Computed values

LDA run on a parallel bilayer of GaSe-type AlSe on ZrS2 in AbC BccB stacking, sites lettered from the bottom, anions in capitals, strained to a common lattice (remark: not checked against measurements) finished: energy relative to AbC AbbA stacking = 20.84 meV per unit cell, interlayer gap Δz between the interfacial atomic planes = 3.048 Å, potential step ΔV (upper minus lower vacuum) = 117.2 mV, rigid-layer shear mode frequency = 12.6 cm-1, wavenumber of the rigid-layer breathing mode = 35.0 cm-1
r²SCAN+rVV10 run on bilayer of GaSe-type Ga2SeTe (Te-Ga-Ga-Se from the bottom) on SnSe2 with its upper layer shifted 7/12 of the cell's long diagonal from AbC CaaC stacking, stacking written bottom first, anion sites capitalized, strained to a common cell, AbC AbbA stacking sits at 1/3 (remark: not checked against measurements; rough, as the gap is nearly or fully closed) finished: energy relative to AbC AbbA stacking = 11.21 meV per unit cell, interlayer gap Δz between the interfacial atomic planes = 3.422 Å, potential step ΔV (upper minus lower vacuum) = -111.0 mV
optB86b-vdW run on bilayer of GaSe-type Ga2SSe (Se-Ga-Ga-S from the bottom) on PtSe2 midway between AbC AbbA and AbC BccB stacking, stacking notation starts at the bottom, capitals mark anions, common in-plane lattice imposed on the layers (remark: not checked against measurements; sensitive to the choice of valence shells) finished: energy relative to AbC AbbA stacking = 17.25 meV per unit cell, interlayer gap Δz between the interfacial atomic planes = 3.231 Å